First-principles data

Task: estimate the DFT (r2SCAN) result for GaAlPAs in R3m.
Answer: formation energy -0.57 eV/atom